Simulation summary

formula & symmetry & functional & result \\
\hline
InBr$_2$Cl & No. 8 & r2SCAN+rVV10 & distance between the nearest indium and chlorine atoms 2.55 Å; distance between the nearest indium and bromine atoms 2.67 Å \\
Pb$_3$WO$_6$ & No. 14 & r2SCAN+rVV10 & distance between the nearest tungsten and oxygen atoms 1.78 Å; distance between the nearest lead and oxygen atoms 2.22 Å \\
C$_{10}$H$_{12}$N$_2$O & No. 2 & r2SCAN+rVV10 & distance between the nearest hydrogen and nitrogen atoms 1.04 Å; distance between the nearest carbon and hydrogen atoms 1.08 Å; distance between the nearest carbon and oxygen atoms 1.24 Å; distance between the nearest carbon and nitrogen atoms 1.29 Å; shortest C–C bond length 1.38 Å \\
Sr3Sc2O5Br2 & I4/mmm & r2SCAN+rVV10 & distance between the nearest scandium and oxygen atoms 1.96 Å; distance between the nearest strontium and oxygen atoms 2.55 Å; distance between the nearest scandium and bromine atoms 3.05 Å \\
LaAu$_2$O$_4$ & No. 88 & r²SCAN & distance between the nearest gold and oxygen atoms 2.08 Å; distance between the nearest lanthanum and oxygen atoms 2.52 Å \\
CoPd$_2$Pt$_9$ & No. 123 & r²SCAN & distance between the nearest cobalt and platinum atoms 2.72 Å; shortest Pt–Pt bond length 2.72 Å; distance between the nearest palladium and platinum atoms 2.76 Å \\
Rb6VP4 & P63mc & r2SCAN+rVV10 & distance between the nearest vanadium and phosphorus atoms 2.26 Å; distance between the nearest rubidium and phosphorus atoms 3.36 Å \\
Ti5NiSn2 & Pm & r²SCAN & distance between the nearest titanium and nickel atoms 2.63 Å; shortest Ti–Ti bond length 2.66 Å; distance between the nearest nickel and tin atoms 2.69 Å \\
Li$_3$Ni$_2$RuO$_6$ & No. 12 & r2SCAN+U & distance between the nearest ruthenium and oxygen atoms 1.96 Å; distance between the nearest nickel and oxygen atoms 2.06 Å; distance between the nearest lithium and oxygen atoms 2.10 Å \\
CdCr$_2$(P$_2$O$_7$)$_2$ & No. 2 & r2SCAN+U & distance between the nearest phosphorus and oxygen atoms 1.49 Å; distance between the nearest chromium and oxygen atoms 1.92 Å; distance between the nearest cadmium and oxygen atoms 2.28 Å \\
YPtSi3 & P2/m & r²SCAN & shortest Si–Si bond length 2.34 Å; distance between the nearest platinum and silicon atoms 2.36 Å; distance between the nearest yttrium and silicon atoms 3.06 Å \\
Ba$_5$Ge$_2$Si & No. 140 & r²SCAN & shortest Ge–Ge bond length 2.59 Å; distance between the nearest barium and germanium atoms 3.47 Å; distance between the nearest barium and silicon atoms 3.61 Å \\
protactinium tetrabromide & No. 141 & r2SCAN+rVV10 & distance between the nearest protactinium and bromine atoms 2.83 Å \\
cubic ReO3 & Pm-3m & r²SCAN & distance between the nearest rhenium and oxygen atoms 1.87 Å \\
Ba6PdAg5 & Cmmm & r²SCAN & distance between the nearest barium and palladium atoms 3.41 Å; distance between the nearest barium and silver atoms 3.45 Å \\
Cs$_3$RbF & No. 14 & r2SCAN+rVV10 & distance between the nearest cesium and fluorine atoms 2.76 Å; shortest Rb–Rb bond length 5.18 Å \\